Computed values

Ta4Co7Ni in C2/m, monoclinic | PBEsol | electronic density of states near the Fermi level (within about 0.4 eV) 1.360 states/eV per atom | spin polarization near the Fermi level -4.51 % | maximum atom-resolved spin moment 0.200 μB
K3NbO8 in I-42m, +2% biaxial strain in the (110) plane | PBEsol | V/N 15.3 Å³ per atom
Zr6PtGa2 in P-62m, hexagonal | PBEsol | theoretical E_gap 0.00 eV
Hf3Ag in Pm-3m, cubic | r²SCAN (remark: without LO-TO splitting) | ω_max(Γ) 157 cm^-1